Within r2SCAN on r2SCAN+rVV10 geometries, the reaction Si-C + H2 → Si-H + H-C of one molecule with one Si-C bond in amorphous Si40O40N18C10H14 cell representing SiOCN with 11 at.% H (at one 1.99 Å bond picked for a low transition state, with the attacked Si bonded to 2 O, 1 N and 1 C, and the leaving C to 4 Si at angles of 101°, 109° and 119° to the bond) (remark: the same calculation in r2SCAN+rVV10 missed its lab check on reaction energies; the glass is a bond-switching model) is found to have an overall reaction energy from the free gas molecule and guest-free glass to the product (negative if downhill) of -0.10 eV.
Within optB88-vdW//r2SCAN+rVV10, the reaction RuO4 → RuO3* + O* on bare Pt(111) surface (1.07 nm² cell) (remark: not checked against measurements; its electronic state is in doubt) is found to have a reaction energy to the adsorbed products, relative to the separated reactants of -1.63 eV.
Within rev-vdW-DF2//r2SCAN+rVV10, the reaction RuO4 → RuO3* + O* at a full inhibitor layer of bis(dimethylamino)dimethylsilane (bound by SiMe2(NMe2)2 → SiC6H17N2* + ½ H2; 1.9 per nm²), less one molecule per cell, on bare Ru(0001) surface (1.57 nm² cell) (remark: not checked against measurements; its electronic state is in doubt) is found to have a reaction energy to the adsorbed products, relative to the separated reactants of -5.08 eV.
Within HSE06-D3(BJ)//r2SCAN+rVV10, the reaction [C2H3O2]* + MoCl5 → Cl* + [C2H3O2]MoCl4 at a full inhibitor layer of acetic acid (bound by AcOH + OH* → C2H3O2* + H2O; 0.7 per nm²) on methylated amorphous SiO2 with 2.8 Si-CH3/nm² and 1.4 OH/nm² (model of SiOCH) (1.45 nm² cell) (remark: not checked against measurements; one patch of a glass that a learned potential made; the slab may have a lower form) is found to have a reaction energy to the adsorbed products, relative to the separated reactants of -0.28 eV and a reaction energy from the separated reactants to the separated products of -0.02 eV.
The etch step (*Si)SiF3 → *SiF + SiF2(g) (SiF2 leaving; once the site has reacted with 2 F2) on Si(100)-(2×1) surface with every surface dimer terminated by one F per atom (1.18 nm² cell) was studied in HSE06-D3(BJ)//r2SCAN+rVV10 (remark: not checked against measurements), where its ΔE_rxn (to adsorbed products) equals 2.04 eV.
Within HSE06-D3(BJ)//r2SCAN+rVV10, the reaction [C2H5O]* + Mo(cht)(CO)3 → [C2H5O]Mo(cht)(CO)2* + CO (Mo(cht)(CO)3 = tricarbonyl(cycloheptatriene)molybdenum) at a full inhibitor layer of ethanol (bound by EtOH + OH* → C2H5O* + H2O; 5.4 per nm²), less one molecule per cell, on amorphous Al2O3 with 7.2 OH per nm² (1.11 nm² cell) (remark: not checked against measurements; one patch of a glass that a learned potential made; the slab has a lower form) is found to have a reaction energy to the adsorbed products, relative to the separated reactants of 0.29 eV and a reaction energy from the separated reactants to the separated products of 0.31 eV.
The reaction O-H* + Hf(OiPr)4 → O-Hf(OiPr)3* + iPrOH (Hf(OiPr)4 = tetraisopropoxohafnium) on OH-terminated amorphous TiO2 (4.1 OH nm⁻²) (1.46 nm² cell) was studied in HSE06-D3(BJ)//r2SCAN+rVV10 (remark: not checked against measurements; includes a surface proton's move; one patch of a glass that a learned potential made; the path is probably at a poor site), where its reaction energy to the adsorbed products, relative to the separated reactants equals -2.50 eV, its reaction energy from the separated reactants to the separated products equals -1.53 eV, its reaction energy including product desorption, relative to the separated reactants, with the surface annealed equals -2.04 eV and its byproduct desorption energy, E_des equals 0.97 eV.
Within RPBE//r2SCAN+rVV10, the reaction iPrOH → C3H7O* + H* (by C-H scission, with the H going to the surface's N; iPrOH = isopropanol) on bare TiN(100) (1.16 nm² cell) (remark: not checked against measurements; its electronic state is in doubt) is found to have a reaction energy to the adsorbed products, relative to the separated reactants of 1.35 eV.
Within RPBE//rev-vdW-DF2, the loss of one Cl atom from adsorbed SiH3Cl to the Ni/Si-terminated NiSi(111) surface, leaving SiH3* and Cl* (remark: not checked against measurements) is found to have a reaction energy with each species adsorbed separately of -1.27 eV.
the reaction AlBr3* → AlBr2* + Br* on Al-terminated Al3Ti(110) was studied in optB88-vdW//rev-vdW-DF2 (remark: this method puts whole depositions too far uphill), where its reaction energy with each species adsorbed separately equals 0.08 eV.
Within RPBE//r2SCAN+rVV10, the etch step *WOCl3 + *Cl → WOCl4(g) (the W is an adatom, and takes Cl from the terrace) on Cl-covered W(110) (3.5 Cl atoms per nm² on the terrace) (1.13 nm² cell) (remark: not checked against measurements; its electronic state is in doubt; the initial surface has a lower form) is found to have a ΔE_reaction (product adsorbed, most stable form found) of 0.47 eV.
Within RPBE//rev-vdW-DF2, the reaction Ru(Me-amd)2(CO)2* → Ru(CH3NC(CH3)NCH2)(Me-amd)(CO)2* + H* on Ru/Si-terminated CsCl-type RuSi(110) (Me-amd: N,N'-dimethylacetamidinate) (remark: this method puts whole depositions too far uphill) is found to have a reaction energy with each species adsorbed separately of 0.30 eV.
Within rev-vdW-DF2//r2SCAN+rVV10, the reaction N-H* + Si2H6 → N-SiH2(SiH3)* + H2 on amorphous Si2N2O with 1.7 NH2, 3.4 OH and 3.4 NH per nm² (1.18 nm² cell) (remark: not checked against measurements; its edge-sharing tetrahedra may be unusually reactive; one patch of a glass that a learned potential made; the slab has a lower form) is found to have a reaction energy to the adsorbed products, relative to the separated reactants of -0.39 eV and a reaction energy from the separated reactants to the separated products of -0.41 eV.
Al(CH3CH(CH2)CH3)* → Al* + CH3CH(CH2)CH3* on Al/Co-terminated CoAl(110) was studied in RPBE//rev-vdW-DF2 (remark: this method puts whole depositions too far uphill), where its reaction energy with each species adsorbed separately equals 1.10 eV.
the reaction AlH(acac)* → Al(acac)* + H* on Al/Rh-terminated RhAl(110) (acac: acetylacetonate) was studied in optB88-vdW//rev-vdW-DF2 (remark: this method puts whole depositions too far uphill), where its reaction energy with each species adsorbed separately equals -0.01 eV.
the elementary step CH3N* + * → CH2N* + H* on NiSi2(111) with Si termination was studied in RPBE//rev-vdW-DF2 (remark: not checked against measurements), where its reaction energy with each species adsorbed separately equals -0.20 eV.
The reaction MoF5* + H2 → MoHF4* + HF on surface product of MoF6 + N-H* → N-MoF5* + HF on a-Si3N4 with 4.3 NH2 and 4.3 NH sites per square nanometer (1.16 nm² cell) was studied in r2SCAN+rVV10 (remark: not checked against measurements; its edge-sharing tetrahedra may be unusually reactive; one patch of a glass that a learned potential made; the precursor's own reaction is doubtful; the slab has a lower form), where its reaction energy to the adsorbed products, relative to the separated reactants equals 0.80 eV, its reaction energy from the separated reactants to the separated products equals 1.52 eV, its reaction energy including product desorption, relative to the separated reactants, with the surface annealed equals 1.02 eV and its byproduct desorption energy, E_des equals 0.72 eV.
Within r2SCAN+rVV10//rev-vdW-DF2, the dissociation of adsorbed CCHCHCCHC into adsorbed CCHCHC and CHC on the Si-terminated C54 TiSi2(111) surface (remark: not checked against measurements; the surface itself rearranges) is found to have a reaction energy with each species adsorbed separately of 0.81 eV.
Within r2SCAN+rVV10//rev-vdW-DF2, the surface reaction CH3Cl(a) → CH3(a) + Cl(a) on the Si termination of hexagonal MoSi2(10-11) (remark: not checked against measurements) is found to have a reaction energy with each species adsorbed separately of -2.15 eV.
the reaction CN* → C* + N* on Al/Ni-terminated NiAl(110) precovered with 10.7 O per nm² (0.94 nm² cell) was studied in rev-vdW-DF2 (remark: not checked against measurements; the surface itself rearranges), where its reaction energy with each species adsorbed separately equals -0.02 eV.
the reaction CH3C(CH)C(CH2)CH2* → CH3C(C)C(CH2)CH2* + H* on Al-terminated RuAl(100) was studied in rev-vdW-DF2 (remark: not checked against measurements), where its reaction energy with each species adsorbed separately equals 0.90 eV.
Within r2SCAN+rVV10//rev-vdW-DF2, the bond-breaking step CH3CH2OH* → CH2CH2OH* + H* on fluorine-precovered iridium (111), 11.6 F nm⁻² (1.03 nm² cell) (remark: not checked against measurements) is found to have a reaction energy with each species adsorbed separately of -0.18 eV.
The reaction SiH2* → Si* + H2(g) (elimination from an adsorbed fragment; the group's H leaves with one of its own H atoms) bridging neighbouring atoms of two dimers in one row (Ge and Ge) on Si(001) 2×1 surface with the first layer replaced by Ge, without co-adsorbates (2.36 nm² cell) was studied in RPBE//r2SCAN+rVV10 (remark: not checked against measurements; the reference surface relaxed to a lower form), where its ΔE_rxn (separated products) equals 0.78 eV, its reaction energy with products still adsorbed equals 0.79 eV and its E_des (product) equals -0.01 eV.
the dissociation of adsorbed ZnCl into adsorbed Zn and Cl on Rh(111) was studied in rev-vdW-DF2 (remark: this method puts whole depositions too far uphill), where its reaction energy with each species adsorbed separately equals -0.24 eV.
Within RPBE//r2SCAN+rVV10, the reaction GeH3* → GeH2* + H* (decomposition of an adsorbed fragment; the group's H moves to a surface Ge atom that is three or more bonds from its site, and its Ge atom bonds to a surface Ge atom that is two bonds from its site) at the two atoms of one dimer (Ge-GeH3 and Sn-H) on otherwise uncovered germanium (001) surface with 2×1 periodicity (2.56 nm² cell) (remark: not checked against measurements) is found to have a best-site reaction energy to the product, among the sites sampled of -0.15 eV.
Within RPBE//r2SCAN+rVV10, the reaction GeH2(g) → GeH2* (addition to dangling bonds; the Ge atom bridges the two sites) at the two atoms of one dimer (bare Ge and bare Ge) on otherwise H-covered Ge(001)-2×1 (2.56 nm² cell) (remark: not checked against measurements) is found to have a reaction energy ΔE, separated reactants → product of -1.77 eV.
Within RPBE//rev-vdW-DF2, dissociation of cyclo[C(CHCH2)CHCHCHCH]* into cyclo[C(CCH2)CHCHCHCH]* and H* on the Ni-terminated (100) slab of δ-Ni2Si (b < a < c) (remark: not checked against measurements) is found to have a reaction energy with each species adsorbed separately of 0.99 eV.
the cyclo[CH(SiI3)CHCHCHCH](a) → Cp(a) + SiI3(a) step on a NbSi2(10-12) slab with Si termination was studied in optB88-vdW//rev-vdW-DF2 (remark: not checked against measurements), where its reaction energy with each species adsorbed separately equals -0.72 eV.
The reaction O-H* + Hf(NMe2)4 → O-Hf(NMe2)3* + HNMe2 (Hf(NMe2)4 = tetrakis(dimethylamido)hafnium) at a full inhibitor layer of acetylacetone (enol) (bound by Hacac + OH* → C5H7O2* + H2O; 3.0 per nm²) on hydroxylated monoclinic ZrO2(-111), with 4.5 bridging OH per nm² (1.33 nm² cell) was studied in ωB97M-V//r2SCAN+rVV10 (remark: not checked against measurements; the separated products may be too high), where its reaction energy from the separated reactants to the separated products equals 0.86 eV.
The reaction Ru(tmm)(CO)3 → Ru(tmm)(CO)2* + CO (Ru(tmm)(CO)3 = tricarbonyl(trimethylenemethane)ruthenium) at a full inhibitor layer of aniline (bound by aniline + OH* → C6H6N* + H2O; 4.2 per nm²), less one molecule per cell, on amorphous HfO2 with 6.7 OH per nm² (1.19 nm² cell) was studied in rev-vdW-DF2//r2SCAN+rVV10 (remark: not checked against measurements; one patch of a glass that a learned potential made), where its reaction energy from the separated reactants to the separated products equals 1.85 eV.
the dissociation of adsorbed SiH2Br2 into adsorbed SiHBr2 and H on Mo(111) was studied in optB88-vdW//rev-vdW-DF2 (remark: not checked against measurements), where its reaction energy with each species adsorbed separately equals -2.18 eV.
Within r2SCAN+rVV10, the reaction HfCl4 → HfCl3* + Cl* at a full inhibitor layer of (dimethylamino)trimethylsilane (bound by SiMe3(NMe2) + H* → SiC3H9* + C2H7N; 3.4 per nm²) on amorphous InGaZnO4 with 6.9 OH per nm² (1.16 nm² cell) (remark: not checked against measurements; one patch of a glass that a learned potential made; the slab has a lower form) is found to have a reaction energy to the adsorbed products, relative to the separated reactants of 0.69 eV.